crystal  symmetry  system  theory  remark  result  experimental value
Na$_{2}$MnCl$_{4}$(010) surface  Pbam  17.6 Å film  CHGNet 0.3.0 (machine-learned potential)  -  surface formation energy 0.18 J/m²  -
Y$_{4}$Hf$_{3}$SnO$_{14}$  R-3m  -  MACE-MPA-0 (machine-learned potential)  -  atomic volume 13.2 Å³ per atom  -
InGaAlP$_{3}$  Cm  -  LAK  -  calculated band gap 2.26 eV  -
tellurium dioxide  P4$_{3}$2$_{1}$2  -  HSE  -  calculated band gap 4.06 eV  optical gap 3.75 eV (α)
ordered Na$_{2}$Mg$_{0.5}$Zn$_{0.5}$SiO$_{4}$  P1  -  revPBE+D3  doubtful: it includes the strain energy of another functional's geometry  formation energy -2.29 eV atom⁻¹  -
WS2  -  neutral S-on-W antisite in a sheet, 36-atom cell, W-rich  SevenNet-0 (machine-learned potential)  -  E$_{f}$ 5.59 eV  -
ZnI$_{2}$O$_{6}$  P3  sheet, 2 layers  PBE+D3(BJ)  -  height difference Δz between the highest and lowest atoms 8.114 Å  -
Sb3N5  Cmcm  (001) surface, 10.4 Å film  SevenNet-l3i5 (machine-learned potential)  -  surface formation energy 1.33 J/m²  -
AlBNAs  P-6m2  -  MACE-MPA-0+D3(BJ) (machine-learned potential)  doubtful: it relaxed to a cell whose proportions differ from the given one's by over 8%  atomic volume 14.1 Å³ per atom  -
rock-salt AgCl  Fm-3m  (001) surface, 5.4 Å film  r2SCAN+rVV10  -  valence band maximum below the vacuum level 6.02 eV  AgCl (Fm-3m): ionisation energy 6 eV (photoemission threshold)
In4TeSe2S  P3m1  neutral Te-on-Se antisite (site 1 of 2), 32-atom cell, from the pure elements  MACE-MPA-0 (machine-learned potential)  doubtful: it includes the strain energy of another functional's geometry  E$_{f}$ 0.58 eV  -
ordered Ga$_{0.75}$Al$_{0.25}$N  Pmc2$_{1}$  substitutional Mg on the Al site, 1 in 4  DFT-LDA  doubtful  total magnetic moment per cell 0.458 μB; largest atomic spin magnetic moment 0.095 μB  -